Computed values

PBEsol0 predicts that BiSbBr₆ (C2, No. 5) (remark: doubtful: it includes the strain energy of another functional's geometry) has a mixing energy relative to BiBr₃ and SbBr₃ in the C2/m structure of 0.196 meV atom⁻¹.